Calculated properties

crystal, symmetry, case, theory, result
Ag2HgS2Se2Sn, No. 42, +1.2% (001) biaxial strain, r2SCAN meta-GGA, distance from Hg to its farthest first-shell neighbor 2.683 Å; out-of-plane strain ε_⊥ for the (001) orientation -1.781 %
Hg3K6O, No. 12, at 3 GPa, r2SCAN meta-GGA, distance from Hg to its farthest first-shell neighbor 2.798 Å; ΔV/V -21.09 %
Hg3ZnTe4, Amm2, at 2 GPa, r2SCAN meta-GGA, distance from Hg to its farthest first-shell neighbor 2.806 Å; ΔV/V -4.360 %
Cd2HgMg2Te5, No. 44, -1.6% (100) biaxial strain, r2SCAN meta-GGA, distance from Hg to its farthest first-shell neighbor 2.840 Å; out-of-plane strain ε_⊥ for the (100) orientation 1.497 %
Cd2HgSSe3Zn, No. 25, +1.2% (001) biaxial strain, HSE06 hybrid DFT, distance from Hg to its farthest first-shell neighbor 2.670 Å; out-of-plane strain ε_⊥ for the (001) orientation -1.611 %
HgSeSn, No. 67, -, r2SCAN+rVV10, distance from Hg to its farthest first-shell neighbor 3.518 Å
Cd2HgMgTe4, No. 6, at 6 GPa, HSE06 hybrid DFT, distance from Hg to its farthest first-shell neighbor 2.811 Å; ΔV/V -11.85 %
Cd2HgSe4Zn, No. 8, +1.6% (001) biaxial strain, HSE06 hybrid DFT, distance from Hg to its farthest first-shell neighbor 2.687 Å; out-of-plane strain ε_⊥ for the (001) orientation -1.842 %
Cd3HgO4, No. 47, uniaxial strain ε = +1.5% along [010], r2SCAN meta-GGA, distance from Hg to its farthest first-shell neighbor 2.420 Å; mean transverse normal strain -0.546 %
Cd2HgS2Te, No. 44, -1.5% (010) biaxial strain, HSE06 hybrid DFT, distance from Hg to its farthest first-shell neighbor 2.781 Å; out-of-plane strain ε_⊥ for the (010) orientation 1.438 %
montroydite (HgO), -, +2% (001) biaxial strain, HSE06+D3, distance from Hg to its farthest first-shell neighbor 2.031 Å; out-of-plane strain ε_⊥ for the (001) orientation -1.671 %
HgO8W2Zn3, No. 1, -, r2SCAN meta-GGA, distance from Hg to its farthest first-shell neighbor 2.431 Å
Cd2Hg3S3Se2, No. 44, -1.2% (001) biaxial strain, r2SCAN meta-GGA, distance from Hg to its farthest first-shell neighbor 2.659 Å; out-of-plane strain ε_⊥ for the (001) orientation 1.813 %
Cd2HgSe3, No. 9, +0.75% (001) biaxial strain, r2SCAN meta-GGA, distance from Hg to its farthest first-shell neighbor 2.689 Å; out-of-plane strain ε_⊥ for the (001) orientation -0.681 %